{"compound": "(101)-oriented α-cristobalite SiO₂ with a single-silanol surface concentration of 4.9 × 10¹⁴ cm⁻²", "system": "O atom (in C6H17HfN2O2; bonded to O and Hf) of the adsorbed product of the step O-Hf(NEtMe)3* + H2O2 → O-Hf(NEtMe)2(OOH)* + HNEtMe (earlier: Hf(NEtMe)4 binds at O-H and loses NEtMe as HNEtMe), adsorption density 0.61 nm⁻²", "method": "r2SCAN on r2SCAN+rVV10 geometries", "remark": "the product may have lower forms; less sure, as electrons probably drifted into a level that the hole pulls down", "Bader charge of O (with the core hole, counting its charge) [e]": -0.34, "adsorbate's gain of Bader electrons with the core hole (which overstates the charge transfer)": 0.16}
{"compound": "unimolecular decomposition of RhOI₂(g) to RhOI(g) and I(g)", "method": "B2GP-PLYP-D3(BJ)//ωB97X-D3(BJ)", "remark": "not checked against measurements", "bond dissociation energy at 0 K [eV]": 2.17}
{"compound": "Ru (0001), bare", "system": "reaction [C4H9S]* + RuCpEt(CO)2 → [C4H9S]Ru(C5H5)Et(CO)* + CO (RuCpEt(CO)2 = dicarbonyl(cyclopentadienyl)(ethyl)ruthenium) at a full inhibitor layer of butanethiol (bound by BuSH → C4H9S* + ½ H2; 5.7 per nm²), less one molecule per cell,, 1.57 nm² slab cell, gas phase at 10 Pa", "method": "transition-state theory on r2SCAN+rVV10", "remark": "not checked against measurements; from a constrained structure, not a true saddle; with estimated vibrations", "log10 of the prefactor of the reaction from the adsorbed state in s⁻¹ (250 °C)": 11.0, "log10 of the rate constant of the reaction from the adsorbed state in s⁻¹ (250 °C)": -13.0}
{"compound": "an O vacancy near the interface of Al2O3 on Ge(001)", "system": "0.4 Å into the amorphous Al2O3 from interface 1, the upper (001) face of Ge against Al2O3, total charge 0, reaction: among the atoms of the O vacancy + H2, a step that breaks Ge-H, Ge-H and Al-O and forms Ge-H, Ge-H, Ge-O, O-Al, Al-O and Al-H", "method": "r²SCAN", "remark": "one path at one site in one model; a more direct path may be much lower; not checked against measurements", "forward barrier [eV]": 1.18, "reverse barrier [eV]": 0.74}